According to GGA-PBEsol, SnGe6C (space group P3m1) (+2.25% uniaxial strain along [0001], other dimensions held) (remark: without LO-TO splitting) has an ω_max(Γ) of 562 cm⁻¹. According to r²SCAN-L, spinel MgV2O4 (space group Fd-3m) (+1% biaxial strain in the (001) plane) (remark: not the ground state) has a net magnetization of 0.57 μB/atom. According to r²SCAN+D4, CsRbCa2AsSb (space group P4mm) (remark: doubtful) has a harmonic average of the effective mass of holes over crystal directions of 1.058 m0. At the GGA-PBEsol level, CoNiZnSi (space group F-43m) shows an enthalpy of formation of -0.39 eV atom⁻¹. At the GGA-PBEsol level, SrIr2As2 (strontium iridium arsenide) (space group I4/mmm, #139) shows a D(E) averaged from about 0.2 eV below to about 0.2 eV above E_F of 0.416 states/eV per atom, an isotropic shear modulus μ (Hill approximation) of 25.96 GPa, an isotropic Young's modulus in the Voigt–Reuss–Hill (VRH) scheme of 71.74 GPa, a C11 of 206.3 GPa, a C12 of 97.32 GPa and a C13 of 63.61 GPa. According to PBEsol+D3(BJ), MgGa4O7 (magnesium gallium oxide) (space group C2/c, #15) has a calculated band gap of 2.67 eV. According to r²SCAN, FrPdH (francium palladium hydride) (space group Cmcm, #63) has a minimum optical phonon frequency ω_min at the Γ point (imaginary modes negative) of 26.63 cm⁻¹. At the HSE level, Hf2RuCu (space group Fm-3m) (-1.6% uniaxial strain along [110]) shows a D(E) averaged from about 0.2 eV below to about 0.2 eV above E_F of 0.490 states/eV per atom, a mean Fermi speed of 4.186 10⁵ m/s, a strain energy E_s of 2.414 meV/atom and a σ_uniaxial (tensile > 0) of -2.591 GPa. At the GGA-PBEsol level, ordered Zn0.5Hg0.5Se (space group P3m1, #156) shows an enthalpy of formation of -0.41 eV atom⁻¹. At the WC level, intermetallic Pt4Ag (space group R-3m, #166) shows a calculated band gap of 0.00 eV. At the HSE level, AuVO3 (gold vanadium oxide) (space group R-3, #148) shows a volume per atom of 12.3 Å3/atom. According to HSE, intermetallic Al2In (space group C2/m, #12) has a volume per atom of 20.2 Å3/atom. According to HSE06+D3(BJ), ZrTiSnS6 (zirconium titanium tin sulfide) (space group P3m1, #156) has a volume per atom of 20.4 Å3/atom. According to B3PW91, wurtzite cadmium monosulfide (space group P6_3mc, #186) (+1.5% biaxial strain in the (11-20) plane, other dimensions held) has a calculated E_g (direct) of 2.194 eV. As measured, unstrained CdS (hexagonal, P63mc) has a band gap of 2.42 eV. At the DFT-LDA level, Hf2SnNbSe8 (hafnium tin niobium selenide) (space group P3m1, #156) shows a D(E) averaged from about 0.4 eV below to about 0.4 eV above E_F of 0.250 states/eV per atom. At the DD-r²SCANH level, Sr3Zn3BiAs2H3 (space group R3, #146) shows a calculated E_g (direct) of 1.916 eV. At the PET-OMAD-S (machine-learned potential) level, Ca2Ti2SnSiO10 (space group C2, #5) (+2.25% biaxial strain in the (010) plane) shows a minimum optical phonon frequency ω_min at the Γ point (imaginary modes negative) of -192.7 cm⁻¹. According to rVV10, Zr3S2Se4 (space group R3) (+2% uniaxial strain along [0001]) has a volume per atom of 25.5 Å3/atom. At the LAK level, Be3ZnSe4 (beryllium zinc selenide) (space group P-43m, #215) (at 7.5 GPa) shows a volume per atom of 17.5 Å3/atom. At the GGA-PBEsol level, TaRu4CN4 (space group P3m1, #156) shows a D(E) averaged from about 0.2 eV below to about 0.2 eV above E_F of 0.805 states/eV per atom. According to SevenNet-0 (machine-learned potential), K3RbMgAs2 (potassium rubidium magnesium arsenide) (space group R3m, #160) has an enthalpy of formation of -0.40 eV atom⁻¹. At the r²SCAN level, Ta2Tl (space group I4/mmm) (remark: without LO-TO splitting) shows an ω_max(Γ) of 155 cm⁻¹. According to GGA-PBEsol, CoAlSi (cobalt aluminum silicide) (space group P2_1/m, #11) (at 9 GPa) has a D(E) averaged from about 0.2 eV below to about 0.2 eV above E_F of 0.472 states/eV per atom. According to r²SCAN+D4, Sr2ThAg2S5 (strontium thorium silver sulfide) (space group C2/m, #12) has a volume per atom of 24.0 Å3/atom.